{"compound": "amorphous InGaZnO4 of low density (4.75 g/cm³)", "system": "O atom (neighbours Ga at 1.99 Å (which has 5 O), In at 2.01 Å (4 O), Zn at 2.02 Å (4 O); 2.78 Å from the defect) at interstitial H (charge -1; as H on metal; nearest metals Zn at 1.6 Å, In at 2.5 Å, Zn at 2.7 Å, Zn at 3.0 Å and In at 3.1 Å)", "method": "r2SCAN meta-GGA", "remark": "not checked against measurements; a learned potential made the glass; usually not the lowest form at this charge; includes a lasting rearrangement of the glass; without the cell's charged background, about 0.2 eV higher per unit of positive charge; with the core hole its sign may differ", "initial-state O 1s binding-energy shift (relative to its element's mean in the defect-free film) [eV]": -0.71, "initial-state O 1s binding-energy shift (relative to the same atom without the defect) [eV]": -0.72}